DFT results

Formula	Space group	Theory	Remark	Mixing energy relative to Nb₅Se₄ and Ta₅Se₄ in the I4/m structure [meV per atom]
Ta4NbSe4	I4/m	SCAN+rVV10	doubtful: it includes the strain energy of another functional's geometry	25.65